## Au2Ag3 (Immm)
GGA-PBEsol results
remark: without LO-TO splitting
top optical phonon: 161 cm-1

## Al3As2P (I-4m2, tetragonal), +0.8% biaxial strain in the (110) plane
PBEsol0 results
theoretical smallest direct gap: 3.168 eV

## In2SeBr6 (I4/m)
r²SCAN+rVV10 results
remark: doubtful: it includes the strain energy of another functional's geometry
energy of formation: -0.63 eV/atom

## MnSb2O6 (P-31m)
GGA-PBEsol results
energy of formation: -1.41 eV/atom